Formula, Symmetry, System, Functional, Remark, Result
LuPtP, P-6m2, -, RPBE + Boltzmann transport with electron-phonon scattering, the same calculation in r2SCAN missed its lab check; the lattice has imaginary phonons at 295 K in one or more functionals, "ρph along the a axis at 295 K 36.1 micro-ohm cm; ρph along the c axis at 295 K 30.3 micro-ohm cm; resistivity due to phonon scattering at T = 295 K (1/σ_avg, with σ averaged over directions) 34.0 micro-ohm cm; electron mean free path λ at 295 K, from the ρλ product and the phonon-limited resistivity 4.94 nm"
CsCl-type IrGa, Pm-3m, -, RPBE + Boltzmann transport with electron-phonon scattering, the same calculation in r2SCAN missed its lab check, "intrinsic (phonon-limited) resistivity ρ at 295 K 12.7 micro-ohm cm; electron mean free path λ at 295 K, from the ρλ product and the phonon-limited resistivity 14.7 nm"
B11 ZrAg, -, -, PBEsol + Boltzmann transport with electron-phonon scattering, the same calculation in r2SCAN missed its lab check, "ρph along the a axis at 295 K 13.8 micro-ohm cm; ρph along the c axis at 295 K 15.5 micro-ohm cm; resistivity due to phonon scattering at T = 295 K (1/σ_avg, with σ averaged over directions) 14.3 micro-ohm cm; electron mean free path λ at 295 K, from the ρλ product and the phonon-limited resistivity 8.93 nm"
WC-type zirconium monotelluride, -, -, r2SCAN + Boltzmann transport with electron-phonon scattering, "this method missed its lab check; its Fermi surface is small, so slight doping could change this greatly", "ρph along the a axis at 295 K 56.6 micro-ohm cm; ρph along the c axis at 295 K 25.4 micro-ohm cm; resistivity due to phonon scattering at T = 295 K (1/σ_avg, with σ averaged over directions) 40.1 micro-ohm cm; electron mean free path λ at 295 K, from the ρλ product and the phonon-limited resistivity 37.5 nm"
rock-salt LuS, Fm-3m, -, PBEsol + Boltzmann transport, the same calculation in r2SCAN missed its lab check; the mean free path is too short for Boltzmann transport to be reliable, intrinsic (phonon-limited) resistivity ρ at 295 K 19.1 micro-ohm cm; intrinsic (phonon-limited) resistivity ρ at 373 K 24.4 micro-ohm cm; intrinsic (phonon-limited) resistivity ρ at 673 K 44.2 micro-ohm cm
cubic Laves phase Al2Lu, Fd-3m, -, RPBE + Boltzmann transport, the same calculation in r2SCAN missed its lab check, intrinsic (phonon-limited) resistivity ρ at 295 K 23.0 micro-ohm cm; intrinsic (phonon-limited) resistivity ρ at 373 K 29.6 micro-ohm cm; intrinsic (phonon-limited) resistivity ρ at 673 K 51.9 micro-ohm cm
NaCl-type scandium phosphide, -, -, RPBE + Boltzmann transport with electron-phonon scattering, the same calculation in r2SCAN missed its lab check, "intrinsic (phonon-limited) resistivity ρ at 295 K 16.2 micro-ohm cm; electron mean free path λ at 295 K, from the ρλ product and the phonon-limited resistivity 27.1 nm"
MgAg2Zn, Fm-3m, -, PBEsol + Boltzmann transport, the same calculation in r2SCAN missed its lab check, intrinsic (phonon-limited) resistivity ρ at 295 K 4.69 micro-ohm cm; intrinsic (phonon-limited) resistivity ρ at 373 K 5.99 micro-ohm cm; intrinsic (phonon-limited) resistivity ρ at 673 K 10.9 micro-ohm cm
L12 TiPd3, Pm-3m, -, RPBE + Boltzmann transport with electron-phonon scattering, the same calculation in r2SCAN missed its lab check, "intrinsic (phonon-limited) resistivity ρ at 295 K 14.5 micro-ohm cm; electron mean free path λ at 295 K, from the ρλ product and the phonon-limited resistivity 22.2 nm"
CsCl-type LuPd, Pm-3m, -, r2SCAN + SOC + Boltzmann transport, the same calculation in r2SCAN missed its lab check, intrinsic (phonon-limited) resistivity ρ at 295 K 8.20 micro-ohm cm; intrinsic (phonon-limited) resistivity ρ at 373 K 10.4 micro-ohm cm; intrinsic (phonon-limited) resistivity ρ at 673 K 18.9 micro-ohm cm
hexagonal HfRuP, -, -, PBEsol + Boltzmann transport, the same calculation in r2SCAN missed its lab check; the phonons aren't converged; the lattice has imaginary phonons at 295 K in one or more functionals; the mean free path is too short for Boltzmann transport to be reliable, "ρph along the a axis at 295 K 417 micro-ohm cm; ρph along the c axis at 295 K 78.0 micro-ohm cm; ρph,avg at 295 K (average over directions) 170 micro-ohm cm"
rock salt yttrium bismuthide, -, -, RPBE + Boltzmann transport with electron-phonon scattering, "the same calculation in r2SCAN missed its lab check; without dispersion, so weakly bound layers or chains may lie too far apart", "intrinsic (phonon-limited) resistivity ρ at 295 K 26.3 micro-ohm cm; electron mean free path λ at 295 K, from the ρλ product and the phonon-limited resistivity 24.6 nm"
B2 IrAl, Pm-3m, -, r2SCAN + Boltzmann transport with electron-phonon scattering, this method missed its lab check, "intrinsic (phonon-limited) resistivity ρ at 295 K 3.15 micro-ohm cm; electron mean free path λ at 295 K, from the ρλ product and the phonon-limited resistivity 76.2 nm"
Heusler Cu2ZrAl, Fm-3m, -, RPBE + Boltzmann transport, the same calculation in r2SCAN missed its lab check, intrinsic (phonon-limited) resistivity ρ at 295 K 17.7 micro-ohm cm; intrinsic (phonon-limited) resistivity ρ at 373 K 22.6 micro-ohm cm; intrinsic (phonon-limited) resistivity ρ at 673 K 40.9 micro-ohm cm
CaPb3, Pm-3m, -, RPBE + Boltzmann transport with electron-phonon scattering, the same calculation in r2SCAN missed its lab check; the lattice has imaginary phonons at 295 K in one or more functionals; may not be converged; the phonons aren't converged, "intrinsic (phonon-limited) resistivity ρ at 295 K 29.3 micro-ohm cm; electron mean free path λ at 295 K, from the ρλ product and the phonon-limited resistivity 7.28 nm"
LuGe2, Cmcm, -, r2SCAN + Boltzmann transport, this method missed its lab check, "ρph along the a axis at 295 K 22.1 micro-ohm cm; b-axis phonon-limited resistivity at 295 K 46.1 micro-ohm cm; ρph along the c axis at 295 K 16.5 micro-ohm cm; ρph,avg at 295 K (average over directions) 23.5 micro-ohm cm"
Li2MgPb, Fm-3m, -, PBEsol + Boltzmann transport with electron-phonon scattering, the same calculation in r2SCAN missed its lab check, "intrinsic (phonon-limited) resistivity ρ at 295 K 17.6 micro-ohm cm; electron mean free path λ at 295 K, from the ρλ product and the phonon-limited resistivity 10.1 nm"
L12 MgAg3, Pm-3m, -, r2SCAN + SOC + Boltzmann transport, the same calculation in r2SCAN missed its lab check, intrinsic (phonon-limited) resistivity ρ at 295 K 3.07 micro-ohm cm; intrinsic (phonon-limited) resistivity ρ at 373 K 3.91 micro-ohm cm; intrinsic (phonon-limited) resistivity ρ at 673 K 7.19 micro-ohm cm
rock salt lanthanum antimonide, Fm-3m, -, r2SCAN + Boltzmann transport with electron-phonon scattering, "this method missed its lab check; without dispersion, so weakly bound layers or chains may lie too far apart; its Fermi surface is small, so slight doping could change this greatly; may not be converged", "intrinsic (phonon-limited) resistivity ρ at 295 K 120 micro-ohm cm; electron mean free path λ at 295 K, from the ρλ product and the phonon-limited resistivity 25.3 nm"
L12 Mg3In, Pm-3m, -, RPBE + Boltzmann transport, the same calculation in r2SCAN missed its lab check, intrinsic (phonon-limited) resistivity ρ at 295 K 6.25 micro-ohm cm; intrinsic (phonon-limited) resistivity ρ at 373 K 7.99 micro-ohm cm; intrinsic (phonon-limited) resistivity ρ at 673 K 14.6 micro-ohm cm
Au3In, Pmmn, cell chosen so that a < b, PBEsol + Boltzmann transport, the same calculation in r2SCAN missed its lab check, "ρph along the a axis at 295 K 7.38 micro-ohm cm; b-axis phonon-limited resistivity at 295 K 10.2 micro-ohm cm; ρph along the c axis at 295 K 10.6 micro-ohm cm; ρph,avg at 295 K (average over directions) 9.15 micro-ohm cm"
hexagonal ZrP, P63/mmc, -, r2SCAN + Boltzmann transport with electron-phonon scattering, this method missed its lab check, "ρph along the a axis at 295 K 24.9 micro-ohm cm; ρph along the c axis at 295 K 42.8 micro-ohm cm; resistivity due to phonon scattering at T = 295 K (1/σ_avg, with σ averaged over directions) 28.9 micro-ohm cm; electron mean free path λ at 295 K, from the ρλ product and the phonon-limited resistivity 8.63 nm"
C15 ZrMo2, Fd-3m, -, PBEsol + Boltzmann transport, the same calculation in r2SCAN missed its lab check, intrinsic (phonon-limited) resistivity ρ at 295 K 12.5 micro-ohm cm; intrinsic (phonon-limited) resistivity ρ at 373 K 16.2 micro-ohm cm; intrinsic (phonon-limited) resistivity ρ at 673 K 30.4 micro-ohm cm
B2 TiRu, Pm-3m, -, r2SCAN + Boltzmann transport with electron-phonon scattering, this method missed its lab check, "intrinsic (phonon-limited) resistivity ρ at 295 K 5.21 micro-ohm cm; electron mean free path λ at 295 K, from the ρλ product and the phonon-limited resistivity 31.6 nm"